compound, symmetry, case, functional, remark, result
Au2Ag, I4/mmm, -, r²SCAN+SOC, -, formation enthalpy -0.05 eV atom⁻¹
CuMnBiSe3, P21/m, "(010) surface, 3.9 Å film", HISS, not the ground state; doubtful: it includes the strain energy of another functional's geometry, E_surf 0.15 J/m²
Y2LuScO6, "P2_1/c, #14", -, HSE03, -, theoretical band-gap energy 5.73 eV
CaAg2GeS4, "I222, #23", "(100) slab, film thickness 10.2 Å", DFT (PBEsol), -, E_surf 0.24 J/m²
WMoSSe3, -, "In substituting for W in a sheet, 1 in 6", DFT (PBEsol), doubtful, energy of substitution 4.47 eV
KGaSe2, "C2/c, #15", -, AM05, -, formation enthalpy -0.93 eV atom⁻¹
CaZrNi2Sb2, "R3m, #160", "(11-20) slab, film thickness 6.5 Å", DFT (PBEsol), -, E_surf 1.41 J/m²
V6PtIn, "Pm-3, #200", -, vdW-DF, -, density of states within about 0.4 eV of the Fermi energy 1.268 states/eV per atom